Computed values

- monoclinic Ag5Al7 (space group Pm), neutral interstitial C, 24-atom simulation cell, Al-rich chemical potentials: PET-MAD-S 1.6 (machine-learned potential) formation enthalpy 1.31 eV
- rhombohedral V4Mo (space group R-3m): PBEsol electronic DOS in a window of about ±0.2 eV centered on the Fermi energy 1.356 states/eV per atom
- chalcopyrite CuInS2 (space group I-42d), Se substituting for In, 1 in 8: HSE06 (remark: doubtful: a hybrid seldom loses a moment, so this one has probably kept a false state from its start) theoretical largest gap near E_F 1.088 eV, theoretical ε(lowest unoccupied) − ε(highest occupied) 0.000 eV, total spin moment m_s of the cell 0.001 Bohr magnetons, largest atomic spin magnetic moment 0.001 Bohr magnetons; vs expt.: undoped CuInS2 (tetragonal, I-42d): band gap 1.5 eV (direct)
- TiVRuSn (space group F-43m), (110) surface, 11.1 Å film: MACE-MPA-0 (machine-learned potential) E_surf 1.74 J/m2
- hexagonal Ni3Sn (space group P63/mmc), Be on the Sn site, 1-in-6 replacement: r²SCAN a 5.187 Å, c-axis lattice parameter 4.163 Å, mean dopant–neighbour distance over the 12 closest atoms 2.514 Å, atomic volume change ΔΩ/Ω_0 -3.276 %
- Ca2Rh4InGa3 (space group C222), Ba substituting for Ca, 1 in 6: r²SCAN a 6.141 Å, b lattice parameter 6.146 Å, c-axis lattice parameter 10.16 Å, mean dopant–neighbour distance over the 17 closest atoms 3.383 Å, atomic volume change ΔΩ/Ω_0 1.733 %
- monoclinic SnGeTe (space group P21/m): optB88-vdW electronic DOS in a window of about ±0.4 eV centered on the Fermi energy 0.255 states/eV per atom, enthalpy of mixing ΔH_mix from the Cmcm end members Sn2Te and Ge2Te 68.87 meV per atom
- SrMgGe (space group Pnma), P substituting for Ge, 1 in 8: r²SCAN substitution energy -0.53 eV